DFT results

Crystal & Case & Method & Remark & Mean cation Bader charge q_Bader in cation plane 13 [e] & Mean cation Bader charge q_Bader in cation plane 14 [e] & Mean cation Bader charge q_Bader in cation plane 15 [e] & Mean cation Bader charge q_Bader in cation plane 16 [e] & Mean cation Bader charge q_Bader in cation plane 17 [e] \\
\hline
tetragonal KNbO3(001) film (space group P4mm) between two short-circuited SrO-terminated SrNbO3(001) electrodes & 17 cation planes thick, ending in NbO2, cubic perovskite SrNbO3 strained to fit the film, started as one domain, polarity named as it started, planes counted from the interface that the polarization points away from & r2SCAN+rVV10 & not checked against measurements; the film split into two opposed domains, so its polarization and field are only means & 2.80 & 0.83 & 2.78 & 0.83 & 2.72 \\